crystal  space group  functional  remark  highest phonon wavenumber at q = 0 (without LO–TO splitting) [cm⁻¹]
tetragonal RbCd2AsSe  I-4m2  PET-OMAD-S (machine-learned potential)  without LO-TO splitting  200
tetragonal ordered In0.2Ga0.8As  I-4m2  PBEsol  without LO-TO splitting  268